Simulation summary

| crystal | symmetry | method | theoretical smallest direct gap [eV] |
|---|---|---|---|
| YAuO2 | P63/mmc | HSE06@PBE | 3.474 |